Calculated properties

With r2SCAN ΔSCF on r2SCAN+rVV10 geometries, we obtain for a surface Si atom (bonded to 3 Si, and to F of the adsorbate; 0.3 Å below the adsorbate-free surface's top heavy atom; one of 2 alike) beside reacted octafluorocyclobutane (split into C4F6 (with no bond to the surface) and 2 × F (on Si)) on clean Si(100)-p(2×2) with buckled dimers (adsorbate coverage of 0.85 per nm²) (remark: its lab check passed, but had no case like this; other products may be lower) a core-level Si 2p3/2 binding energy (from the vacuum level of the adsorbate-free surface, calibrated to one measured line) of 105.25 eV, a core-level Si 2p3/2 binding-energy shift (relative to the substrate's own line) of 1.01 eV, an initial-state part of the Si 2p3/2 shift (relative to the substrate's own line) of 0.57 eV and a final-state (screening) part of the Si 2p3/2 shift (relative to the substrate's own line) of 0.44 eV. Calculations on a surface Si atom (bonded to 2 O and 2 C; 1.8 Å below the surface's top heavy atom) of a-SiO2 with CH3 bonded to surface Si at 4.1 groups/nm² with PBEsol ΔSCF on r2SCAN+rVV10 geometries (remark: its lab check passed, but had no case like this; one small patch, and a learned potential made the glass) yield a core-level Si 2p3/2 binding energy (from the vacuum level, calibrated to one measured line) of 106.53 eV and a core-level Si 2p3/2 binding-energy shift (relative to the substrate's own line) of -1.30 eV.